Simulation summary

formula	system	functional	remark	magnitude of the electrostatic potential step across a lone α-In2Se3-type In2S3 layer on this lattice [V]
a 3-layer stack of α-In2Se3-type In2S3 (fourfold side up) in AcBbA BaCcB CbAaC stacking	sites lettered from the bottom, anions in capitals	r2SCAN+rVV10	not checked against measurements	1.64